Computed values

Ti$_2$Mn$_2$Ir$_2$GaSi in P-4m2, Al atom occupying a Si lattice site, on 1 of 4 sublattice sites
functional: PBEsol+DMFT
largest lasting moment of a d shell in the paramagnet: 0.746 μB
largest instantaneous moment of a d shell: 1.971 μB

Pd$_9$Sn$_2$Bi in P4/mmm, Cd atom occupying a Sn lattice site, x_Cd = 25%
functional: PBEsol+DMFT
largest lasting moment of a d shell in the paramagnet: 0.011 μB
largest instantaneous moment of a d shell: 0.672 μB

PdPtSb$_2$ (10-10) in P-3m1, 3.6 Å thick film
functional: PBEsol+DMFT
largest lasting moment of a d shell in the paramagnet: 0.016 μB
largest instantaneous moment of a d shell: 0.700 μB
mass enhancement of the quasiparticles: 1.005

Rh$_3$CoGa$_4$ (110) in P4/mmm, 6.3 Å thick film
functional: PBEsol+DMFT
largest lasting moment of a d shell in the paramagnet: 0.493 μB
largest instantaneous moment of a d shell: 1.498 μB
mass enhancement of the quasiparticles: 1.457

VMo$_2$CrN$_4$ in P3m1
functional: PBEsol+DMFT
largest lasting moment of a d shell in the paramagnet: 0.713 μB
largest instantaneous moment of a d shell: 2.020 μB
mass enhancement of the quasiparticles: 1.498

Nb$_3$Fe$_7$CoAl in P3m1, neutral Al-on-Fe antisite (next to 6 Fe), 36-atom host supercell
functional: PBEsol+DMFT
remark: not the ground state
largest lasting moment of a d shell in the paramagnet: 1.043 μB
largest instantaneous moment of a d shell: 2.054 μB

PdAsO$_4$ in I4$_1$md, Sn atom occupying an As lattice site, on 1 of 6 sublattice sites
functional: PBEsol+DMFT
largest lasting moment of a d shell in the paramagnet: 0.587 μB
largest instantaneous moment of a d shell: 1.237 μB

ScNiP (010) in Pnma, 5.6 Å thick film
functional: PBEsol+DMFT
largest lasting moment of a d shell in the paramagnet: 0.070 μB
largest instantaneous moment of a d shell: 1.008 μB
mass enhancement of the quasiparticles: 1.159

PrMnGe in P4/nmm
functional: PBEsol+DMFT
largest lasting moment of a d shell in the paramagnet: 2.405 μB
largest instantaneous moment of a d shell: 2.919 μB

Mn$_{14}$FeCo in P4/mmm, Cr atom occupying a Mn lattice site (site 1 of 5), on 1 of 28 sublattice sites
functional: PBEsol+DMFT
largest lasting moment of a d shell in the paramagnet: 0.662 μB
largest instantaneous moment of a d shell: 2.152 μB

Fe$_2$Co$_3$ in I4/mmm, Ni atom occupying a Co lattice site (8-fold site), on 1 of 15 sublattice sites
functional: PBEsol+DMFT
largest lasting moment of a d shell in the paramagnet: 2.270 μB
largest instantaneous moment of a d shell: 2.594 μB

gamma′-trinickel aluminide in Pm-3m
functional: PBEsol+DMFT
largest lasting moment of a d shell in the paramagnet: 0.146 μB
largest instantaneous moment of a d shell: 0.998 μB

La$_2$FeAlO$_6$ in C2/m, Zn atom occupying an Al lattice site, on 1 of 4 sublattice sites
functional: PBEsol+DMFT
remark: not the ground state
largest lasting moment of a d shell in the paramagnet: 4.649 μB
largest instantaneous moment of a d shell: 4.681 μB

AgNiPtO$_4$ in Imma, neutral Ag-site vacancy, 28-atom host supercell
functional: PBEsol+DMFT
largest lasting moment of a d shell in the paramagnet: 1.410 μB
largest instantaneous moment of a d shell: 1.646 μB

TiMnS4 in C2/m
functional: PBEsol+DMFT
largest lasting moment of a d shell in the paramagnet: 2.924 μB
largest instantaneous moment of a d shell: 3.194 μB

FeIr$_2$Rh (110) in Pmm2, 4.3 Å thick film
functional: PBEsol+DMFT
remark: not the ground state
largest lasting moment of a d shell in the paramagnet: 2.410 μB
largest instantaneous moment of a d shell: 2.731 μB